Calculated properties

At the GGA-PBEsol level, tetragonal (P42/nmc) HfO2 with S on 1.56% of the anion sites (stress-free, Hf32O63S cell) (remark: not checked against measurements; the tetragonal cell is distorted, and is tetragonal only on average) shows a shortest edge of the pseudocubic cell of 5.093 Å, a middle edge of the pseudocubic cell of 5.108 Å and a longest edge of the pseudocubic cell of 5.249 Å.

At the HSE level, a Mg atom occupying a Zr lattice site (Mg_Zr) in m-O₂Zr (spin magnetic moments of 1 and 0 μB in charge states -1 and -2, respectively) (remark: one charge is never the lowest (negative U)) shows a mass-weighted displacement ΔQ between the charge states (-1/-2) of 2.51 amu^½ Å and a largest displacement of an atom between the charge states (-1/-2) of 0.17 Å.

At the r²SCAN+rVV10 level, the reaction La* + 3 Cl* + 2 C2H6(g) → La vacancy + LaCl(C2H5)2(g) + 2 HCl(g) at a top La atom (originally bonded to 8 Cl) on LaCl₃(101̄0) facet (cell area 1.96 nm²) (remark: this method missed its lab check on which materials etch) shows an overall reaction energy per atom removed of 10.28 eV.

At the rev-vdW-DF2 with HSE06 band edges level, a Li atom occupying an Al lattice site (Li_Al) in ordered In₀.₅Al₀.₅P (P4̄m2, tetragonal) (each chemical potential set to the energy per atom of the pure element) (remark: not checked against measurements) shows a formation energy with Fermi level in mid gap of 1.25 eV and a most stable charge with Fermi level in mid gap of -2 e.

At the harmonic transition-state theory on r²SCAN+rVV10//rev-vdW-DF2 level, the elementary step Mo(CH₂CHCH₂)₃(CH₂CHCH)* → Mo(CH₂CHCH₂)₃* + CH₂CHCH* on Mo(110) at an O precoverage of 9.1 nm⁻² (A = 1.75 nm²) (remark: the same calculation in rev-vdW-DF2 missed its lab check on clean surfaces' barriers) shows a log10 of the forward rate constant in s⁻¹ (200 °C) of 9.2, a log10 of the forward rate constant in s⁻¹ (300 °C) of 10.0, a log10 of the forward rate constant in s⁻¹ (400 °C) of 10.6 and a log10 of the backward rate constant in s⁻¹ (300 °C, per site at unit coverages) of 0.8.

According to r²SCAN, Ru migration by the interstitial mechanism in HfC (Fm-3m) has a Bader charge of Ru (at the transition state) of 0.00 e, a magnetic moment of Ru (at the transition state) of 0 μB, a relaxation volume (at the transition state) of 24.0 Å³, a shortest Ru-C distance (at the transition state) of 1.94 Å and a shortest Ru-Hf distance (at the transition state) of 2.14 Å.

At the rev-vdW-DF2 level, the elementary step AlH(CH₃)₂Cl(ads) + Cu(ads) → Al(CH₃)₂Cl(ads) + CuH(ads) on η2-CuAl(001) (Al/Cu termination, axes b < c < a) (remark: this method puts whole depositions too far uphill) shows a reaction energy (each species adsorbed separately) of -0.50 eV.

At the r²SCAN level, (Mg, Mo)-codoped w-GaN with Mg on 12.5% and Mo on 4.17% of cation sites (σ = 0, Ga₄₀Mg₆Mo₂N₄₈ SQS (one configuration), homogeneous P reversal, wurtzite → h-BN-like → inverted wurtzite) (remark: not checked against measurements) shows a switching barrier of 339.8 meV per formula unit, an energy of the reversed state relative to the start, with the dopants left in place of 6.0 meV per formula unit and a spontaneous polarization (half the charge switched along c) of 129.4 μC/cm².

According to GGA-PBEsol, the band of the wag of PH2 bonded to Si (one mode per cell) at the reacting site after the step PH3(g) → PH2* + H* (at the two atoms of one dimer (bare Si and bare Ge)) on Si(001)-2×1 surface without adsorbates (simulation cell of 2.4 nm²) (remark: not checked against measurements; the product may have lower forms) has an infrared intensity (per cell, field normal to the surface) of 1.3 km/mol.

According to r²SCAN ΔSCF on r²SCAN+rVV10 geometries, a surface Ga atom (bonded to 3 O, and to C of the adsorbate; 0.3 Å above the adsorbate-free surface's top heavy atom) beside reacted AlMe2(OiPr) (split into C4H10AlO (on Ga and O) and CH3 (on Ga)) on pristine (010) facet of β-phase Ga₂O₃ (surface coverage 0.73 nm⁻²) (remark: its lab check passed, but had no case like this; the surface is metastable, as it has a lower form; other products may be lower) has a core-level Ga 2p3/2 binding-energy shift (relative to the substrate's own line) of -0.01 eV, an initial-state part of the Ga 2p3/2 shift (relative to the substrate's own line) of 0.06 eV and a final-state (screening) part of the Ga 2p3/2 shift (relative to the substrate's own line) of -0.07 eV.

According to HSE, a Pt atom occupying a Ba lattice site (Pt_Ba) in rhombohedral BaO₃Ti (remark: spin-orbit coupling matters here, and is left out; less sure for a partly filled d or f shell; a charge may not be stable; an unsure finite-size correction; the carriers may be the host's own; the host's gap is unsure) has a transition level above valence band (+6/+5) of 0.25 eV and a transition level below conduction band (+6/+5) of 3.91 eV.

At the HSE06 on r²SCAN geometries level, a Ga atom (bonded to 5 O; to 4 O without the defect; 3.53 Å from the defect) at an O vacancy (charge +2; the missing O was bonded to 1 In and 2 Ga; nearest metals In at 2.4 Å, Ga at 2.9 Å, In at 3.3 Å, Ga at 3.4 Å and Ga at 3.5 Å) in amorphous ternary oxide containing indium and gallium in a mole ratio of 1 to 1 (remark: such values missed their lab check; a learned potential made the glass; includes a lasting rearrangement of the glass) shows a quadrupole coupling C_Q of ⁷¹Ga of -18.8 MHz.